elementary step NH2* + O* → NH* + OH* on Al/Ni-terminated NiAl(110) by harmonic transition-state theory on rev-vdW-DF2 (remark: this method missed its lab check on barriers) → log10 of the site-normalized backward rate constant in s⁻¹ at unit coverages, 300 °C 6.0